Calculated properties

ordered Ga0.2Al0.8N (space group I-4, #82), +2% uniaxial strain along [110]
functional: PET-OMat-S (machine-learned potential)
total energy per atom referenced to zero strain: 3.542 meV/atom
uniaxial stress σ (positive in tension): 5.199 GPa

MnCo4Al5 (space group P4/mmm), -0.75% uniaxial strain along [100]
functional: PET-OMat-S (machine-learned potential)
total energy per atom referenced to zero strain: 0.377 meV/atom
uniaxial stress σ (positive in tension): -1.402 GPa

Ti2PtNiSi2 (titanium platinum nickel silicide) (space group R3m, #160), +2.4% uniaxial strain along [11-20]
functional: SCAN+rVV10
total energy per atom referenced to zero strain: 6.642 meV/atom
uniaxial stress σ (positive in tension): 5.719 GPa

L12 CrPd3, +1.6% biaxial strain in the (001) plane
functional: HSE06 hybrid DFT
remark: doubtful
total energy per atom referenced to zero strain: 3.552 meV/atom
average of the two in-plane principal stresses (tension taken as positive): 0.917 GPa

ordered GaTe0.25Se0.75 (space group Cm, #8), +2.4% uniaxial strain along [010], other dimensions held
functional: PET-OMat-S+D3(BJ) (machine-learned potential)
total energy per atom referenced to zero strain: 3.854 meV/atom
uniaxial stress σ (positive in tension): 1.914 GPa

V6MoFe (space group P4/mmm), +2.4% biaxial strain in the (001) plane
functional: r2SCAN meta-GGA
remark: doubtful
total energy per atom referenced to zero strain: 16.33 meV/atom

MgSc2GeN4 (space group I-42m), -0.5% uniaxial strain along [100]
functional: MACE-MPA-0 (machine-learned potential)
total energy per atom referenced to zero strain: 0.078 meV/atom
uniaxial stress σ (positive in tension): -0.391 GPa

Ge2N2O (space group Cmc21), -0.75% uniaxial strain along [100]
functional: PET-MAD-S 1.6 (machine-learned potential)
total energy per atom referenced to zero strain: 0.398 meV/atom
uniaxial stress σ (positive in tension): -1.235 GPa

Lu2Cu2SrPbS6 (space group Amm2, #38), +1.5% uniaxial strain along [100]
functional: MACE-MPA-0 (machine-learned potential)
total energy per atom referenced to zero strain: 1.291 meV/atom
uniaxial stress σ (positive in tension): 1.283 GPa

CdZn5SSe5 (space group P3m1, #156), -0.8% uniaxial strain along [11-20]
functional: Stillinger-Weber (force field)
total energy per atom referenced to zero strain: 0.384 meV/atom
uniaxial stress σ (positive in tension): -0.656 GPa

Lu2ScAlO6 (lutetium scandium aluminum oxide) (space group C2/m, #12), +1.5% uniaxial strain along [010]
functional: MACE-MPA-0 (machine-learned potential)
total energy per atom referenced to zero strain: 1.834 meV/atom
uniaxial stress σ (positive in tension): 3.475 GPa

H4MnO2Cl2 (space group C2/m), +3% uniaxial strain along [001]
functional: CHGNet 0.3.0 (machine-learned potential)
remark: not the ground state; doubtful: it relaxed to a cell whose proportions differ from the given one's by over 8%
total energy per atom referenced to zero strain: 0.490 meV/atom
uniaxial stress σ (positive in tension): 0.378 GPa

ZrAu4 (space group I4/m), +2% biaxial strain in the (001) plane, other dimensions held
functional: MACE-MPA-0 (machine-learned potential)
total energy per atom referenced to zero strain: 12.86 meV/atom
average of the two in-plane principal stresses (tension taken as positive): 5.213 GPa

ordered HgSe0.8Te0.2 (space group R3m, #160), -1.5% biaxial strain in the (0001) plane
functional: Stillinger-Weber (force field)
total energy per atom referenced to zero strain: 3.172 meV/atom
average of the two in-plane principal stresses (tension taken as positive): -1.164 GPa

V-Ta compound V3Ta5 (space group P4/mmm, #123), +1% biaxial strain in the (001) plane
functional: PET-OMat-S (machine-learned potential)
total energy per atom referenced to zero strain: 1.717 meV/atom
average of the two in-plane principal stresses (tension taken as positive): 1.670 GPa

HfZrSn2S8 (hafnium zirconium tin sulfide) (space group C2/m, #12), -1.2% biaxial strain in the (001) plane
functional: SevenNet-l3i5 (machine-learned potential)
total energy per atom referenced to zero strain: 1.726 meV/atom
average of the two in-plane principal stresses (tension taken as positive): -0.978 GPa

alpha-Na2UO4, +4.5% shear strain between [100] and [010]
functional: r2SCAN meta-GGA
total energy per atom referenced to zero strain: 2.617 meV/atom
shear stress σ_s: 1.347 GPa

Ag3LaGa2O6 (silver lanthanum gallium oxide) (space group C2/m, #12), +2% uniaxial strain along [100]
functional: PET-OMat-S (machine-learned potential)
total energy per atom referenced to zero strain: 2.232 meV/atom
uniaxial stress σ (positive in tension): 2.452 GPa

Mn-Co-Pt-Ni compound Mn3Co2Pt3Ni4 (space group P2/m, #10), +2.25% shear strain between [100] and [010]
functional: PET-OMat-S (machine-learned potential)
total energy per atom referenced to zero strain: 2.073 meV/atom
shear stress σ_s: 2.308 GPa

hcp Ru (space group P63/mmc), -0.8% biaxial strain in the (0001) plane
functional: CHGNet 0.3.0 (machine-learned potential)
total energy per atom referenced to zero strain: 1.694 meV/atom
average of the two in-plane principal stresses (tension taken as positive): -2.419 GPa

Ge3SeTe2 (space group Pmmn), +1% biaxial strain in the (100) plane
functional: MACE-MPA-0 (machine-learned potential)
total energy per atom referenced to zero strain: 1.221 meV/atom
average of the two in-plane principal stresses (tension taken as positive): 0.745 GPa

BaTi2O5 (barium titanium oxide) (space group Pnma, #62), -0.75% biaxial strain in the (100) plane
functional: MACE-MPA-0 (machine-learned potential)
total energy per atom referenced to zero strain: -0.952 meV/atom
average of the two in-plane principal stresses (tension taken as positive): 0.069 GPa

Pt-Al compound Pt3Al (space group Pm-3m, #221), +0.8% biaxial strain in the (110) plane
functional: SevenNet-0 (machine-learned potential)
total energy per atom referenced to zero strain: 1.440 meV/atom
average of the two in-plane principal stresses (tension taken as positive): 1.924 GPa

NiAgCu2 (space group P2/m), +2% biaxial strain in the (100) plane, other dimensions held
functional: EAM (force field)
total energy per atom referenced to zero strain: 8.063 meV/atom
average of the two in-plane principal stresses (tension taken as positive): 4.666 GPa

D019 Fe3Ga (space group P6_3/mmc, #194), +2% uniaxial strain along [0001], other dimensions held
functional: DFT (PBEsol)
total energy per atom referenced to zero strain: 3.852 meV/atom
uniaxial stress σ (positive in tension): 6.166 GPa

AgAlS2 (silver aluminum sulfide) (space group P3m1, #156), +3% shear strain between [1-100] and [0001]
functional: PET-OMat-S (machine-learned potential)
total energy per atom referenced to zero strain: 0.908 meV/atom
shear stress σ_s: 0.550 GPa

Cu2ZnGeTe4 (space group I-42m), +0.5% biaxial strain in the (110) plane
functional: r2SCAN meta-GGA
total energy per atom referenced to zero strain: 0.392 meV/atom
average of the two in-plane principal stresses (tension taken as positive): 0.500 GPa

MoCr2Ge (molybdenum chromium germanide) (space group Ama2, #40), -2% biaxial strain in the (010) plane
functional: r2SCAN meta-GGA
remark: doubtful
total energy per atom referenced to zero strain: 15.70 meV/atom

HMnOI (space group Pmc2_1, #26), -3% biaxial strain in the (010) plane
functional: CHGNet 0.3.0 (machine-learned potential)
total energy per atom referenced to zero strain: 3.803 meV/atom
average of the two in-plane principal stresses (tension taken as positive): -1.121 GPa

Mo3S2Se4 (space group Cm, #8), +2.25% biaxial strain in the (001) plane, other dimensions held
functional: r2SCAN+D3(BJ)
total energy per atom referenced to zero strain: 7.437 meV/atom
average of the two in-plane principal stresses (tension taken as positive): 2.726 GPa

C18H14N2S4 (space group P2_1/c, #14), +0.5% biaxial strain in the (100) plane
functional: r2SCAN+D4
total energy per atom referenced to zero strain: 0.037 meV/atom
average of the two in-plane principal stresses (tension taken as positive): 0.101 GPa

Cs3Cl2Br (space group P-6m2, #187), +1.6% uniaxial strain along [0001], other dimensions held
functional: PET-OMat-S (machine-learned potential)
total energy per atom referenced to zero strain: 0.834 meV/atom
uniaxial stress σ (positive in tension): 0.365 GPa